DFT results

Task: estimate the vdW-DF2 result for atomic N adsorbed on bare Cu(110) (coverage 0.93 per nm²).
Answer: shortest N-Cu bond length between adsorbate and surface 2.00 Å